Calculated properties

Ga substituting for Si at the ZrSi(001)/Si(111) interface, impurity sheet density 1.95×10¹⁴ cm⁻² by r²SCAN (remark: the contact is strongly strained; an idealized interface; this method failed its lab check) -> energy on the substitutional site in the interior of Si relative to the main interface site 0.89 eV, energy change on moving the solute from the main interface site to a substitutional site in the 6th Si atomic layer 0.83 eV, relative energy (Si site in the 3rd Si atomic layer vs. main interface site) 0.46 eV, relative energy (Si site in the 2nd Si atomic layer vs. main interface site) 0.00 eV, energy with respect to the main interfacial site when replacing Si in the first atomic layer of silicon 0.17 eV, relative energy (Si site in bulk-like ZrSi vs. main interface site) 0.64 eV
Se_Si substitutional defect at the Si(111)/C49-TiSi₂(131) interface, impurity sheet density 1.3×10¹⁴ cm⁻² by HSE06 (remark: a nearly equal site gives another shift; an idealized interface; the same calculation in r2SCAN failed its lab check) -> energy on the substitutional site in the interior of Si relative to the main interface site 2.14 eV, relative energy (Si site in the 3rd Si atomic layer vs. main interface site) 0.68 eV, energy with respect to the main interfacial site when replacing Si in the first atomic layer of silicon 0.00 eV, dopant energy at an Si lattice site in layer 1 of C49-TiSi₂, with the main interface site as zero 0.09 eV, ΔE(X_Si, bulk C49-TiSi₂), referenced to the main interface site 1.78 eV
Te substituting for Si at the MoSi₂(110)/Si(111) interface, impurity sheet density 1.95×10¹⁴ cm⁻² by HSE06 (remark: the contact is strongly strained; a lone dopant may differ; an idealized interface; the same calculation in r2SCAN failed its lab check) -> energy on the substitutional site in the interior of Si relative to the main interface site 1.70 eV, relative energy (Si site in the 3rd Si atomic layer vs. main interface site) 1.79 eV, substitutional site energy on the Si site at the interface, relative to the main interface site 0.06 eV, relative energy E_rel at the silicon site in the 1st atomic plane of MoSi₂ (main interface site taken as zero) 0.00 eV, relative energy (Si site in bulk-like MoSi₂ vs. main interface site) 3.45 eV
N_Ge or N_Si at the Ge/Si(110) interface, impurity sheet density 1.59×10¹⁴ cm⁻² by r²SCAN (remark: another sort of site lies lower) -> energy with respect to the main interfacial site when replacing Si in the first atomic layer of silicon 0.00 eV, energy with respect to the main interfacial site when replacing Ge in the first atomic layer of germanium 0.54 eV, energy on the substitutional site in the interior of Ge relative to the main interface site 0.58 eV
P in place of Si at the interface of SiO2 on Si(001), model with a dimer, 1.69×10¹⁴ per cm² by HSE06 (remark: energies inside the oxide are probably several eV too high; an idealized interface; this method failed its lab check) -> energy on the substitutional site in the interior of Si relative to the main interface site 0.26 eV, relative energy (Si site in the 2nd Si atomic layer vs. main interface site) 0.00 eV, relative energy (Si site in bulk-like SiO₂ vs. main interface site) 4.82 eV
Sn in place of Ga or In at the interface of In0.25Ga0.75As on GaAs(001), 1.56×10¹⁴ per cm² by r²SCAN -> relative energy (Ga site in bulk-like In₀.₂₅Ga₀.₇₅As vs. main interface site) -0.07 eV
Al in place of Si at the interface of NiSi2(001) on Si(001), 1.69×10¹⁴ per cm² by HSE06 (remark: an idealized interface; the same calculation in r2SCAN failed its lab check) -> energy on the substitutional site in the interior of Si relative to the main interface site 1.92 eV, relative energy (Si site in the 3rd Si atomic layer vs. main interface site) 1.19 eV, energy for Si-site substitution in the second NiSi₂ atomic layer with respect to the main interfacial site 0.00 eV, relative energy (Si site in bulk-like NiSi₂ vs. main interface site) -0.18 eV
Sb in place of Si at the interface of ZrSi2(010) on Si(001), 1.69×10¹⁴ per cm² by r²SCAN (remark: the contact is strongly strained; an idealized interface; this method failed its lab check) -> energy on the Si site in the third ZrSi₂ atomic layer relative to the main interface site 0.23 eV, relative energy (Si site in bulk-like ZrSi₂ vs. main interface site) -0.42 eV
P_Si at the Mo(110)/4H-SiC(0001) interface, impurity sheet density 1.22×10¹⁴ cm⁻² by HSE06 (remark: a lone dopant may differ; an idealized interface; the same calculation in r2SCAN failed its lab check on Si and Ge) -> relative energy of the dopant on a bulk-like Si site in 4H-SiC, referenced to the main interface site 1.93 eV, E_rel (X_Si, layer 3 of 4H-SiC) vs. main interface site 0.70 eV, ΔE for Si-site substitution in atomic layer 1 of 4H-SiC, referenced to the main interface site 0.00 eV
C54-TiSi₂(311) contact on Si(111) with Al_Si at the interface, impurity sheet density 1.3×10¹⁴ cm⁻² by r²SCAN (remark: the contact is strongly strained; an idealized interface; this method failed its lab check) -> relative energy of a dopant substituting for Si in bulk C54 TiSi₂ (main interface site = 0) 0.53 eV
Sn_Si substitutional defect at the Si(111)/C49-TiSi₂(131) interface, impurity sheet density 1.3×10¹⁴ cm⁻² by r²SCAN (remark: a nearly equal site gives another shift; an idealized interface; this method failed its lab check) -> ΔE(X_Si, bulk C49-TiSi₂), referenced to the main interface site 1.08 eV
interstitial Cl at the Mo(110)/4H-SiC(0001) interface, impurity sheet density 1.22×10¹⁴ cm⁻² by HSE06 (remark: another sort of site lies lower; the contact is strongly strained; an idealized interface; the same calculation in r2SCAN failed its lab check on Si and Ge) -> E_rel of the interface interstitial vs. the main interface site -0.02 eV, energy with respect to the main interfacial site when replacing Mo in the first atomic layer of molybdenum -1.04 eV, ΔE (interstitial in Mo bulk minus main interface site) 4.97 eV
Si replacing Ga or In at the interface of In₀.₅Ga₀.₅P grown on GaAs(001), impurity sheet density 1.56×10¹⁴ cm⁻² by HSE06 -> relative energy (Ga site in bulk-like GaAs vs. main interface site) 0.13 eV, relative energy E_rel at the gallium site in the 1st atomic plane of In₀.₅Ga₀.₅P (main interface site taken as zero) 0.13 eV, relative energy E_rel at the indium site in the 1st atomic plane of In₀.₅Ga₀.₅P (main interface site taken as zero) 0.00 eV, relative energy (In site in bulk-like In₀.₅Ga₀.₅P vs. main interface site) -0.11 eV
S in place of Si at the interface of CoSi2(001) on Si(001), sevenfold, 1.69×10¹⁴ per cm² by r²SCAN (remark: another sort of site lies lower; the contact is strongly strained; a lone dopant may differ; an idealized interface; this method failed its lab check) -> energy for Si-site substitution in the second CoSi₂ atomic layer with respect to the main interfacial site 0.20 eV, relative energy (Co site in bulk-like CoSi₂ vs. main interface site) 0.58 eV, relative energy (Si site in bulk-like CoSi₂ vs. main interface site) 0.71 eV
C substituting for Si at the TiSi(101)/Si(001) interface, impurity sheet density 1.69×10¹⁴ cm⁻² by r²SCAN (remark: another sort of site lies lower; a lone dopant may differ; an idealized interface; this method failed its lab check) -> energy on the substitutional site in the interior of Si relative to the main interface site 0.17 eV, substitutional impurity energy in the seventh atomic plane of silicon, referenced to the principal interface site 0.13 eV, relative energy (Si site in the 3rd Si atomic layer vs. main interface site) 0.09 eV, relative energy (Si site in the 2nd Si atomic layer vs. main interface site) 0.00 eV, energy with respect to the main interfacial site when replacing Si in the first atomic layer of silicon 0.89 eV, relative energy E_rel at the silicon site in the 1st atomic plane of TiSi (main interface site taken as zero) 0.26 eV
Li_i at the Si₀.₅Ge₀.₅/Si(110) heterointerface, impurity sheet density 1.19×10¹⁴ cm⁻² by HSE06 (remark: the alloy is an ordered stand-in) -> ΔE (interstitial in Si bulk minus main interface site) 0.09 eV, E_rel of the interface interstitial vs. the main interface site 0.00 eV, energy change on moving from the main interface site to an interstitial site in the interior of Si₀.₅Ge₀.₅ -0.01 eV
N substituting for Si at the PtSi(110)/Si(111) interface, impurity sheet density 1.3×10¹⁴ cm⁻² by HSE06 (remark: another sort of site lies lower; an idealized interface; the same calculation in r2SCAN failed its lab check) -> relative energy (Si site in the 3rd Si atomic layer vs. main interface site) 1.35 eV, relative energy E_rel at the silicon site in the 1st atomic plane of PtSi (main interface site taken as zero) 0.00 eV, energy for Pt-site substitution in the second PtSi atomic layer with respect to the main interfacial site -1.10 eV, relative energy (Si site in bulk-like PtSi vs. main interface site) 3.63 eV
In in place of Si at the interface of NiSi2(110) on Si(110), 1.59×10¹⁴ per cm² by r²SCAN (remark: an idealized interface; this method failed its lab check) -> energy on the substitutional site in the interior of Si relative to the main interface site 1.03 eV, relative energy when substituting for Si in the 5th Si atomic layer (main interface site = 0) 0.93 eV, relative energy (Si site in the 3rd Si atomic layer vs. main interface site) 0.76 eV, energy with respect to the main interfacial site when replacing Si in the first atomic layer of silicon 0.02 eV, relative energy E_rel at the silicon site in the 1st atomic plane of NiSi₂ (main interface site taken as zero) 0.00 eV, energy for Si-site substitution in the second NiSi₂ atomic layer with respect to the main interfacial site 0.38 eV
H as an interstitial at the interface of SiO2 on Si0.5Ge0.5(001), 1.62×10¹⁴ per cm² by HSE06 (remark: another sort of site lies lower; a nearly equal site gives another shift; energies inside the oxide are probably several eV too high; an idealized interface; this method failed its lab check) -> energy change on moving from the main interface site to an interstitial site in the interior of Si₀.₅Ge₀.₅ 0.36 eV, E_rel of the interface interstitial vs. the main interface site 0.00 eV, substitutional site energy on the O site at the interface, relative to the main interface site -0.49 eV, energy change on moving from the main interface site to an interstitial site in the interior of SiO₂ 0.88 eV
Al replacing Ga at the interface between InAs and the GaSb(001) substrate, impurity sheet density 1.33×10¹⁴ cm⁻² by r²SCAN -> relative energy (Ga site in bulk-like GaSb vs. main interface site) 0.02 eV, energy change on moving the impurity from the main interface site to the gallium site in the eighth atomic layer of GaSb 0.02 eV, E(Ga site, 4th atomic layer of GaSb) − E(main interface site) 0.02 eV, energy for Ga-site substitution in the second GaSb atomic layer with respect to the main interfacial site 0.00 eV
Se substituting for Si at the Er₃Si₅(11-21)/Si(001) interface, impurity sheet density 1.69×10¹⁴ cm⁻² by HSE06 (remark: another sort of site lies lower; a lone dopant may differ; an idealized interface; the same calculation in r2SCAN failed its lab check) -> energy on the substitutional site in the interior of Si relative to the main interface site 2.76 eV, relative energy (Si site in the 3rd Si atomic layer vs. main interface site) 1.84 eV, relative energy E_rel at the silicon site in the 1st atomic plane of Er₃Si₅ (main interface site taken as zero) 0.00 eV, E_rel of the interface interstitial vs. the main interface site -0.12 eV, relative energy (Si site in bulk-like Er₃Si₅ vs. main interface site) 0.16 eV
Mn replacing Ga or In at the interface of In₀.₅Ga₀.₅As grown on InP(001), impurity sheet density 1.43×10¹⁴ cm⁻² by HSE06 -> relative energy (In site in bulk-like InP vs. main interface site) 0.10 eV, relative energy E_rel at the indium site in the 1st atomic plane of InP (main interface site taken as zero) 0.01 eV, energy for Ga-site substitution in the second In₀.₅Ga₀.₅As atomic layer with respect to the main interfacial site 0.00 eV, relative energy (Ga site in bulk-like In₀.₅Ga₀.₅As vs. main interface site) -0.05 eV
chlorine at an interfacial interstitial position in the NiGe(212)/Ge(001) contact, impurity sheet density 1.55×10¹⁴ cm⁻² by r²SCAN (remark: another sort of site lies lower; the contact is strongly strained; an idealized interface; this method failed its lab check) -> ΔE (interstitial in Ge bulk minus main interface site) 2.08 eV, E_rel of the interface interstitial vs. the main interface site 0.00 eV, substitutional site energy on the Ge site at the interface, relative to the main interface site 0.07 eV, relative energy (Ge site in bulk-like NiGe vs. main interface site) 1.37 eV, energy change on moving from the main interface site to an interstitial site in the interior of NiGe 3.16 eV
Ge substituting for Si at the SiO₂/4H-SiC(0001) interface, impurity sheet density 1.74×10¹⁴ cm⁻² by r²SCAN (remark: energies inside the oxide are probably several eV too high; an idealized interface; this method failed its lab check) -> relative energy of the dopant on a bulk-like Si site in 4H-SiC, referenced to the main interface site 0.12 eV, energy of the impurity substituting for Si in the fifth atomic layer of 4H-SiC, relative to the main interface site 0.13 eV, E_rel (X_Si, layer 3 of 4H-SiC) vs. main interface site 0.00 eV, ΔE for Si-site substitution in atomic layer 1 of 4H-SiC, referenced to the main interface site 0.44 eV, relative energy (Si site in bulk-like SiO₂ vs. main interface site) 2.61 eV